DFT results

crystal  space group  system  theory  energy relative to the P1 order [meV/atom]
GaAlAs2  Cm  R3m order  PET-MAD-S 1.6+D3(BJ) (machine-learned potential)  -0.830
ScInSiGeO7  C2  C2 order with 100% unlike pairs  GGA-PBE  0.651